First-principles data

r2SCAN on HSE06 geometries predicts that the point defect W_i in α-gallium(III) nitride (charge +1, spin 1/2, about Cs symmetry, nucleus: Ga with 2 N at 1.87 to 1.89 Å and 1 W at 2.34 Å, 2.34 Å from the atom with the most spin, mean of 2 alike) (remark: the isotropic part lacks core polarization; in a test radical the isotropic part was over 25% off the all-electron value) has an isotropic hf interaction constant a of ⁶⁹Ga of 160 MHz and a ⁶⁹Ga anisotropic hyperfine parameter b (A∥ = a + 2b) of 17.2 MHz. DD-PBE0 on HSE06 geometries predicts that O_i-In_Ga in β-gallium(III) oxide (charge -1, spin 1/2, on the Ga site with 6 O at a mean 2.00 Å, about C1 symmetry, nucleus: Ga with 6 O at 1.85 to 2.10 Å, 3.36 Å from the atom with the most spin) (remark: this charge is never the stable one; the isotropic part lacks core polarization) has an isotropic hf interaction constant a of ⁶⁹Ga of -26.6 MHz and a ⁶⁹Ga anisotropic hyperfine parameter b (A∥ = a + 2b) of 0.49 MHz.